Nb2W6Mo3 (C2/m), (100) surface, 14.2 Å film by GGA-PBEsol -> specific surface energy 3.73 J/m^2
B1 In1 P2 (P3m1), (11$\bar{2}$0) facet, 3.6 Å thick by HSE (remark: doubtful: it includes the strain energy of another functional's geometry) -> specific surface energy 0.04 J/m^2
Pt3 Sn4 (C2/m), (110) facet, 8.0 Å thick by r2SCAN+SOC (remark: doubtful: it includes the strain energy of another functional's geometry) -> specific surface energy 1.05 J/m^2
perovskite calcium metaplumbate, (001) facet, 5.7 Å thick by GGA-PBEsol -> specific surface energy 0.93 J/m^2